First-principles data

| formula | space group | functional | V/N [Å³/atom] |
|---|---|---|---|
| VWSi4 | Cmmm, orthorhombic | r²SCAN | 13.0 |